Computed values

Q: What does HSE06 give for Be₂CuGaSe₄ (I4̄, #82)?
A: The calculated band gap is 2.5 eV.

Task: estimate the G0W0 with spin-orbit coupling result for rhombohedral lanthanum aluminium oxide (R3̄c, #167).
Answer: calculated band gap 6.0 eV
As measured, it has a band gap of 5.6 eV (perovskite).

Task: estimate the HSE06 result for DyO₈Rb₃V₂ (P3̄m1, #164) (remark: 4f levels left out).
Answer: calculated band gap 5.0 eV

Task: estimate the HSE06 result for Ag₂GeHgSe₃Te (Cm, #8).
Answer: calculated band gap 0.4 eV